Compound; System; Method; Remark; Result
amorphous InGaZnO4 generated with a cooling rate of 270 K/ps; "O atom (bonded to 3 In and 1 Zn; 2.92 Å from the defect) at an O vacancy (charge 0; the missing O was bonded to 2 In and 2 Zn; nearest metals In at 1.4 Å, Zn at 2.0 Å, Zn at 2.0 Å, Zn at 3.3 Å and Ga at 3.3 Å)"; HSE06 on r2SCAN geometries; "such values missed their lab check; a learned potential made the glass; the structure isn't a minimum in HSE06; includes a lasting rearrangement of the glass"; ¹⁷O quadrupolar coupling constant C_Q -2.91 MHz
amorphous indium gallium zinc oxide with an atomic ratio of In:Ga:Zn = 2:1:1; "O atom (bonded to 1 Ga and 3 Zn; 2.89 Å from the defect) at an O vacancy (charge +2; the missing O was bonded to 2 Ga and 1 Zn; nearest metals Zn at 2.0 Å, Ga at 2.2 Å, Ga at 2.3 Å, Ga at 2.5 Å and Ga at 3.3 Å)"; HSE06 on r2SCAN geometries; "such values missed their lab check; a learned potential made the glass"; ¹⁷O quadrupolar coupling constant C_Q -2.91 MHz
amorphous indium gallium zinc oxide with an atomic ratio of In:Ga:Zn = 3:2:1; "O atom (bonded to 3 In; 3.61 Å from the defect) at interstitial H (charge -1; as H on metal; nearest metals Zn at 1.8 Å, In at 1.9 Å, Ga at 2.9 Å, Zn at 3.1 Å and In at 3.1 Å)"; r²SCAN; "such values missed their lab check; a learned potential made the glass; usually not the lowest form at this charge"; "¹⁷O quadrupolar coupling constant C_Q 5.55 MHz; quadrupolar asymmetry parameter ηQ 0.79"
amorphous indium gallium zinc oxide with an atomic ratio of In:Ga:Zn = 5:1:3; "O atom (bonded to 2 In, 1 Ga and 1 Zn; 3.52 Å from the defect) at interstitial H (charge +1; as a hydroxyl; nearest metals Zn at 2.4 Å, In at 2.7 Å, Ga at 2.8 Å, In at 2.8 Å and Zn at 3.0 Å)"; LAK on r2SCAN geometries; "such values missed their lab check; a learned potential made the glass"; ¹⁷O quadrupolar coupling constant C_Q 3.38 MHz